DFT results

cubic CaRuO₃ (Pm3̄m) by HSE06 → formation energy -1.76 eV/atom
RbMnVF₆ (P312) by PBEsol → formation energy -2.61 eV/atom